DFT results

1. interstitial N at the Σ5 (210)[001] symmetric tilt grain boundary in RuAl with the CsCl structure, one impurity atom per 1.19 nm²: RPBE (remark: not checked against measurements) ground-state-site segregation energy from an interstitial site in bulk RuAl (negative if energetically favourable) -0.13 eV
2. O interstitial at the coincidence-lattice interface between RuAl(110) and Ti(0001), Γ = 1/1.26 atoms/nm², 10:18 interface supercell, twisted by 5.3°, Ti lattice strained -2.2% and -4.2%: RPBE (remark: not checked against measurements; an idealized interface, with no sites tried inside the Ti; a lower, rearranged form isn't counted) ground-state-site segregation energy from an interstitial site in bulk RuAl (negative if energetically favourable) -3.45 eV